## SeF6 [Im-3m], at 6 GPa
r2SCAN+D3(BJ) results
computed direct band gap: 4.907 eV

## W2S3Te, sheet
DFT (LDA) results
remark: doubtful
E_vac − E_CBM: 4.40 eV